DFT results

Task: estimate the r2SCAN result for an Au substitutional on Hf (Au_Hf) in monoclinic hafnium(IV) oxide (spin state with total moment 1 μB for defect charge -2 and 0 μB for defect charge -3) (remark: it has rearranged away from the named sites; such energies were too low in their lab check).
Answer: vertical emission energy if radiative (electron capture at charge -2) 0.22 eV and vertical photoionization energy (electron release from charge -3) 3.69 eV

Task: estimate the DD-r2SCAN result for a N-vacancy complex (N_Si–V_Si) in elemental silicon (Si) (spin state with total moment 1 μB for defect charge 0 and 0 μB for defect charge -1) (remark: the spin is unsure; a lower electronic state was found; such values missed their lab check).
Answer: vertical emission energy if radiative (electron capture at charge 0) 0.07 eV, vertical photoionization energy (electron release from charge -1) 0.62 eV, vertical emission energy if radiative (hole capture at charge -1) 0.53 eV and vertical photoionization energy (hole release from charge 0) 1.08 eV

Q: What does HSE06 give for Fe in an interstitial position (Fe_i) in 4H-carborundum (total spin moment of 2 μB in the +2 charge state and 3 μB in the +1 charge state, with a metastable structure in the +2 charge state) (remark: a lower electronic state was found; such energies were too low in their lab check)?
A: The vertical emission energy if radiative (electron capture at charge +2) is 2.39 eV and the vertical photoionization energy (hole release from charge +2) is 0.75 eV.

Task: estimate the DD-r2SCAN result for a Pd substitutional on Ga (Pd_Ga) in gallium mononitride (GaN) (spin state with total moment 2 μB for defect charge +1 and 3 μB for defect charge 0) (remark: such values missed their lab check).
Answer: vertical emission energy if radiative (electron capture at charge +1) 2.49 eV, vertical photoionization energy (electron release from charge 0) 3.46 eV, vertical emission energy if radiative (hole capture at charge 0) 0.24 eV and vertical photoionization energy (hole release from charge +1) 1.20 eV

Q: What does HSE06 give for a nitrogen–silicon divacancy (V_N–V_Si) in β-trisilicon tetranitride (N site surrounded by 3 Si atoms averaging 1.73 Å away, m_tot(q = 0) = 1 μB, m_tot(q = -1) = 0 μB, q = -1 not in its ground-state configuration) (remark: such energies were too low in their lab check)?
A: The vertical emission energy if radiative (electron capture at charge 0) is 3.19 eV, the vertical photoionization energy (electron release from charge -1) is 4.82 eV, the vertical emission energy if radiative (hole capture at charge -1) is 0.95 eV and the vertical photoionization energy (hole release from charge 0) is 2.58 eV.

Q: What does DD-r2SCAN give for a Be substitutional on Si (Be_Si) in quartz (silicon(IV) oxide) in P3221 (spin state with total moment 1 μB for defect charge -1 and 0 μB for defect charge -2) (remark: such values missed their lab check)?
A: The vertical emission energy if radiative (electron capture at charge -1) is 3.44 eV, the vertical photoionization energy (electron release from charge -2) is 6.88 eV, the vertical emission energy if radiative (hole capture at charge -2) is 3.70 eV and the vertical photoionization energy (hole release from charge -1) is 7.14 eV.

Q: What does r2SCAN give for a Hg substitutional on Ga (Hg_Ga) in monoclinic gallium sesquioxide (Ga site in a shell of 6 O, mean radius 2.00 Å, charge states +1 and 0 with net moments of 2 μB and 1 μB respectively) (remark: such energies were too low in their lab check)?
A: The vertical emission energy if radiative (electron capture at charge +1) is 1.76 eV.